Y₂BiSbO₆ (R3, No. 146) by GGA-PBEsol → formation enthalpy -2.46 eV/atom